InGaSb₂ (P3m1), strained +4.5% in shear between [112̄0] and [11̄00] by DFT (PBE) -> strain-induced change in total energy 4.531 meV/atom, tangential stress 0.952 GPa
InGaPAs (R3m) by hybrid DFT (HSE06) -> theoretical band-gap energy 0.72 eV